Relaxed structures from a DFT study of a free-standing (110) film of 6 cation layers cut from tetragonal (P42/nmc) HfO2; indexed on a 3.6 × 3.6 × 5.2 Å cell, with 2 × (O added as a peroxide) on each face per 26 Å² cell

They can include metastable forms, forms that only their symmetry keeps from distorting, and reference structures, such as a clean host or a free molecule. Many lattices were held, and may come from another functional. Learned potentials proposed many of the starting structures, and made any amorphous part.

A film (12 Hf and 28 O atoms), relaxed in r2SCAN+rVV10:
40
Lattice="5.0421 0 0 0 5.1571 0 0 0 30.8" pbc="T T F"
O 0.765 2.106 6.993
O 3.046 0.566 7.68
O 4.118 4.665 7.737
O 1.074 2.995 8.13
Hf 4.831 1.347 8.579
Hf 2.474 4.203 9.039
O 3.624 2.606 9.518
O 1.209 0.591 9.895
O 3.746 0.157 10.353
O 1.523 3.356 10.759
Hf 2.714 1.743 11.248
Hf 0.202 4.61 11.635
O 4.029 3.012 12.101
O 1.261 1.036 12.593
O 3.762 0.615 12.927
O 1.008 3.792 13.425
Hf 4.835 2.18 13.874
Hf 2.317 5.07 14.289
O 3.525 3.46 14.726
O 1.247 1.49 15.244
O 3.793 1.058 15.555
O 1.516 4.246 16.073
Hf 2.724 2.635 16.511
Hf 0.205 0.368 16.926
O 4.032 3.913 17.374
O 1.278 1.933 17.872
O 3.779 1.512 18.207
O 1.011 4.693 18.698
Hf 4.838 3.094 19.164
Hf 2.327 0.805 19.552
O 3.517 4.348 20.041
O 1.294 2.39 20.446
O 3.831 1.956 20.905
O 1.416 5.098 21.282
Hf 2.566 3.501 21.76
Hf 0.209 1.2 22.22
O 3.967 4.709 22.67
O 1.994 1.981 23.119
O 0.922 3.039 23.063
O 4.276 0.439 23.807
